Simulation summary

1. Pb$_2$BiNbO$_6$ in No. 123: PET-OMat-S (machine-learned potential) atomic volume 15.8 Å³/atom
2. VTaCSi in No. 160: MACE-MPA-0 (machine-learned potential) atomic volume 13.0 Å³/atom